Ga3InS4 [Cmce] by r2SCAN+rVV10 → bulk modulus 34 GPa
Sn4MgSb [P6/mmm] by r2SCAN+rVV10 → bulk modulus 55 GPa
Nb5TiGeSb [Pmm2] by r2SCAN → bulk modulus 170 GPa
Ni2Mn [I4_1/amd] by r2SCAN → bulk modulus 174 GPa